Computed values

adsorbate-free ZrN(100), ordered monolayer of the carboxylic acid C9H18O2 (R-COOH → RCOO* + ½ H2, R = octyl), 4.77 molecules per nm², 1 per cell by rev-vdW-DF2 (remark: not checked against measurements) -> reaction energy per molecule (from the uncoated surface and the gas, negative if favourable) -3.50 eV, reaction energy per area (from the uncoated surface and the gas, negative if favourable) -16.7 eV/nm², work function of the uncoated surface 2.73 eV
the second intermediate in the aqueous oxidation of the Ge-Si bond of Ge(OH)F2-SiH3 (a cluster model of SiGe) by HO2⁻, 3 further explicit waters, etchant at 1 mol/L, multistep oxidation; at this point: with the bond broken and nothing in its place by B3LYP-D4/C-PCM -> Ge-Si distance (bond to the leaving group) 5.181 Å
(001)-oriented monoclinic HfO2 after surface hydroxylation (7.6 × 10¹⁴ OH/cm² in bridging sites), O atom (bonded to C, and to Hf of the surface) of intact adsorbed acetylacetone (enol), coverage 0.95 per nm² by r2SCAN ΔSCF on r2SCAN+rVV10 geometries (remark: its lab check passed, but had no case like this; at best metastable, as a reacted form is lower) -> core-level O 1s binding energy (from the vacuum level of the adsorbate-free surface, calibrated to one measured line) 536.94 eV, core-level O 1s binding-energy shift (relative to the substrate's own line) 1.64 eV, initial-state part of the O 1s shift (relative to the substrate's own line) 0.96 eV, final-state (screening) part of the O 1s shift (relative to the substrate's own line) 0.68 eV
clean (110) facet of GaP, etch step *Ga + *PH2 + HF(g) → *Ga-F + PH3(g) (HF turning PH2 into PH3; once the site has reacted with 2 HF), 1.25 nm² cell by r2SCAN+rVV10 (remark: not checked against measurements; a better way to the gas may need less; includes a rearrangement after desorption) -> desorption energy of the gaseous product 1.12 eV
3C-silicon carbide (F-43m, No. 216), Mo-for-Si substitution (Mo_{Si}), 3C polytype, charge +1, spin 1/2, about D2d symmetry, nucleus: C with 4 Si at 1.87 to 1.89 Å, 4.77 Å from the atom with the most spin, mean of 8 alike by DD-PBE0 on HSE06 geometries -> isotropic ¹³C hyperfine coupling a 2.96 MHz, axial ¹³C hyperfine coupling b (A∥ = a + 2b) 0.39 MHz, net spin on the atom (in its Voronoi cell) 0.003 electrons
the gas-phase reaction Ru(acac)2(CO) + C6H5OH → RuH(OC6H5)(acac)2(CO), second reactant: a molecular model of a phenolic hydroxyl; surface modeled: an oxidised carbon mask, or a resist; acac: acetylacetonate by ωB97X-D3(BJ) -> Hirshfeld charge on the Ru in the first reactant 0.49 e, H-O distance (reacting bond in the second reactant) 0.96 Å, H-O Mayer bond order (reacting bond in the second reactant) 0.96
In-Ga-Zn oxide (amorphous, 1:3:2 metal atomic ratio), Zn atom (bonded to 4 O; 3.73 Å from the defect) at an O vacancy holding one H (charge -1; as H on metal; the missing O was bonded to 2 Ga and 1 Zn; nearest metals Ga at 1.5 Å, Ga at 1.7 Å, Zn at 2.3 Å, Ga at 3.2 Å and Ga at 3.3 Å) by LAK on r2SCAN geometries (remark: such values missed their lab check; a learned potential made the glass; metals trap two of the electrons, and in HSE06 such forms are almost never as stable as charge +1) -> quadrupole coupling C_Q of ⁶⁷Zn -20.0 MHz
HZO (HfZrO4) (Pc, No. 7), Y–Ta defect pair (Y_{Hf}–Ta_{Hf}), polar orthorhombic phase, Hf and Zr in alternate (001) planes, charge +1, spin 1/2, about C1 symmetry, nucleus: Ta with 7 O at 1.93 to 2.20 Å, part of the defect, 4.32 Å from the atom with the most spin by PBEsol on HSE06 geometries (remark: transition-metal guests' couplings missed their lab check; a lower, rearranged state exists; the PAW potential made test molecules' isotropic parts too large; the isotropic part lacks core polarization) -> isotropic ¹⁸¹Ta hyperfine coupling a -0.68 MHz
one Cd atom on free-standing monolayer 1H-WS2 with two neighbouring empty S columns by r2SCAN+rVV10 (remark: this method missed its lab check) -> binding energy (at its deepest site, against the free atom, positive if bound) 0.66 eV, energy relative to the free atom (at the transition state for passing through) 2.41 eV, energy relative to bulk Cd (at its deepest site) 0.67 eV, energy relative to bulk Cd (at the transition state for passing through) 3.74 eV, energy relative to an adatom on the pristine sheet (at its deepest site) -0.45 eV, energy relative to an adatom on the pristine sheet (at the transition state for passing through) 2.63 eV
titanium monosilicide (TiSi) (Pnma, No. 62), Li diffusing by the vacancy mechanism, on Si's site, paired with a vacancy of Si, axes b < c < a by r2SCAN meta-GGA (remark: this method missed its lab check) -> activation energy of diffusion at a fixed vacancy concentration 2.50 eV
O vacancy with 2 N in place of 2 O beside it near the interface of amorphous Al2O3 on amorphous InGaZnO4, 0.4 Å into the amorphous Al2O3 from interface 2 by r2SCAN meta-GGA (remark: one site in one model; shallow levels aren't counted; involves a charge at which two N have bonded as N2 or its anion; the defect moves or rebonds away from this site; includes a wider rearrangement of the stack) -> stable charge with the Fermi level at the VBM of amorphous InGaZnO4 6 e
aqueous cleavage of the Si-Si bond of SiH2(NH2)-SiH3 (a cluster model of silicon-rich nitride) by water, 3 further explicit waters, in pure water, associative path by ωB97M-V/SMD//B3LYP-D4 (remark: this method missed its lab check) -> Gibbs energy of the reactant complex relative to the separated reactants (25 °C) 15.8 kJ/mol, Gibbs energy of the first transition state relative to the separated reactants (Si-O forms and 4 H transfers, 25 °C) 71.7 kJ/mol, Gibbs energy of the first intermediate relative to the separated reactants (adduct, 25 °C) -9.9 kJ/mol, Gibbs energy of the second transition state relative to the separated reactants (Si-Si breaks, 25 °C) 58.5 kJ/mol, Gibbs energy of the second intermediate relative to the separated reactants (with the bond broken and a new group on the center, 25 °C) 47.7 kJ/mol, Gibbs energy of the product complex relative to the separated reactants (25 °C) -110.9 kJ/mol
Si-H bond oxidation of an edge SiH-H on an H-terminated ten-silicon cage cluster representing Si(100), by aqueous H2O2 with HCl, 3 further explicit waters, etchant at 1 mol/L, its parts already together, one-step oxidation by B3LYP-D4/C-PCM (remark: this method missed its lab check) -> Gibbs energy rise at 25 °C (between the two points that set ωB97M-V's barrier) 110.8 kJ/mol
amorphous SiO2 with 4.1 F per nm², ligand transfer F* + BBr3 → Br* + BFBr2, which hands Br to a top Si atom (originally bonded to 3 O and 1 F), 1.45 nm² cell by ωB97M-V//r2SCAN+rVV10 with a CCSD(T) cluster correction (remark: r2SCAN+rVV10 missed its lab check on barriers; one patch of a glass that a learned potential made; the surface is metastable, as it has a lower form) -> activation barrier (from the adsorbed state) 1.76 eV, transition-state energy (relative to the separated reactants) 1.22 eV, reverse barrier (from the adsorbed products) 1.61 eV, overall barrier (largest rise from any state to a later one, desorption included) 1.76 eV
the gas-phase oxidative addition RhH(CO)3 + HBr → RhH2Br(CO)3 by ωB97M-V//ωB97X-D3(BJ) -> Eckart tunneling factor at the highest transition state (100 °C) 1.1, Eckart tunneling factor at the highest transition state (200 °C) 1.1, Eckart tunneling factor at the highest transition state (300 °C) 1, Eckart tunneling factor at the highest transition state (400 °C) 1
In-Ga-Zn oxide (amorphous, 1:1:2 metal atomic ratio), O atom (of those within 4 Å) whose 1s level changes most at an O vacancy (charge +2) by r2SCAN with half a core hole (remark: such values missed their lab check; a learned potential made the glass; some sites aren't minima in HSE06; most sites include a lasting rearrangement of the glass) -> shift of the onset of the O K-edge absorption (relative to the same atom without the defect, mean over the 3 sites where it's bonded to 2 In and 2 Zn) 0.08 eV, shift of the onset of the O K-edge absorption (relative to the same atom without the defect, mean over the 3 sites where it's bonded to 1 In, 1 Ga and 1 Zn) -0.40 eV, shift of the onset of the O K-edge absorption (relative to the same atom without the defect, mean over the 5 sites where it's bonded to 1 In, 1 Ga and 2 Zn) -0.36 eV, shift of the centroid of the O K-edge absorption (relative to the same atom without the defect, mean over 35 sites) -0.09 eV, shift of the centroid of the O K-edge absorption (relative to the same atom without the defect, lowest of 35 sites) -0.73 eV, shift of the centroid of the O K-edge absorption (relative to the same atom without the defect, highest of 35 sites) 0.66 eV
In-Ga-Zn oxide (amorphous, 3:1:1 metal atomic ratio), In atom (neighbours O at 2.11, 2.15, 2.29, 2.34 and 2.60 Å; H at 1.94 Å; nearest metal Ga at 3.38 Å; 1.94 Å from the defect) at an O vacancy holding two H (charge 0; as two H on metals; the missing O was bonded to 4 In; nearest metals In at 2.1 Å, In at 2.2 Å, In at 2.4 Å, In at 2.6 Å and In at 3.8 Å) by r2SCAN meta-GGA (remark: not checked against measurements; a learned potential made the glass; the structure isn't a minimum in HSE06; with the core hole its sign may differ) -> initial-state In 1s binding-energy shift (relative to its element's mean in the defect-free film) 0.76 eV, initial-state In 1s binding-energy shift (relative to the same atom without the defect) 0.31 eV
gaseous Cr(CO)4(NMe3)⁺, quartet, cation of: tetracarbonyl(trimethylamine)chromium by ωB97X-D3(BJ) (remark: a ground state's spin is unsure) -> zero-point energy 4.245 eV
bare InP(110), etch step *PH2 + *PH → *P + PH3(g) (PH3 forming from PH2 and a neighbouring PH; once the site has reacted with 3 HBr), 1.47 nm² cell by rev-vdW-DF2//r2SCAN+rVV10 (remark: not checked against measurements; a better way to the gas may need less; other bonds change too; the reference surface relaxed to a lower form) -> desorption energy of the gaseous product 0.94 eV
additional N atom in a-Mo2C, in one cell, at the most stable site, with nearby atoms Mo 1.98, Mo 2.00, Mo 2.10, Mo 2.11, Mo 2.20 Å away, without zero-point energy by RPBE on rescaled r2SCAN geometries (remark: not checked against measurements; a learned potential made the glass) -> solution energy at the most stable site (per atom, from N2 gas) -0.62 eV
clean Pt(111), ordered monolayer of the phosphonic acid C10H6F17O3P (R-PO(OH)2 → RPO3H* + ½ H2, R = 1H,1H,2H,2H-perfluorodecyl), 3 molecules per nm², 1 per cell by rev-vdW-DF2 (remark: not checked against measurements) -> reaction energy per molecule (from the uncoated surface and the gas, negative if favourable) -1.45 eV, reaction energy per area (from the uncoated surface and the gas, negative if favourable) -4.3 eV/nm², work function of the uncoated surface 5.98 eV
gaseous Hthd, name: 2,2,6,6-tetramethyl-3,5-heptanedione (enol) by G0W0@ωB97X-D3(BJ)//ωB97X-D3(BJ) -> binding energy of occupied level 7 (counted from the highest, with levels of like energy grouped) 13.3 eV, binding energy of occupied level 8 (counted from the highest, with levels of like energy grouped) 13.8 eV, binding energy of occupied level 9 (counted from the highest, with levels of like energy grouped) 14.1 eV, binding energy of occupied level 10 (counted from the highest, with levels of like energy grouped) 14.7 eV, binding energy of occupied level 11 (counted from the highest, with levels of like energy grouped) 15.2 eV, binding energy of occupied level 12 (counted from the highest, with levels of like energy grouped) 15.3 eV
molybdenum (Mo) (Im-3m, No. 229), Cl_Mo + N_i defect complex, 108-site supercell, 2.78 Å apart, sharing no host neighbours, N beside 5 Mo by r2SCAN meta-GGA -> change in the relaxation volume on pairing 0.8 Å³, largest displacement of a host atom 0.35 Å, Bader charge of Cl -0.77 e, shortest Cl-Mo distance 2.44 Å, displacement of Cl off the lattice site 0.48 Å, Bader charge of N -1.44 e
wurtzite AlN (P63mc), Y on Al's site next to Y on Al's site, charge -1, spin 1/2, about Cs symmetry, nucleus: Al with 4 N at 1.85 to 1.90 Å, 3.18 Å from the atom with the most spin, mean of 2 alike by HSE06 hybrid DFT -> quadrupole coupling eQVzz/h of ²⁷Al -2.71 MHz, field-gradient asymmetry η 0.39, net spin on the atom (in its Voronoi cell) 0.005 electrons, net s spin on the atom (in its PAW sphere) 0.002 electrons, net p spin on the atom (in its PAW sphere) 0.001 electrons